Simulation summary

Compound  Space group  System  Functional  Net spin moment of the cell [μB]  Largest spin moment on one atom [μB]
MgZn3Sn2O8  No. 12  neutral V_Sn defect, 28 atoms per supercell  optB88-vdW  4.001  0.635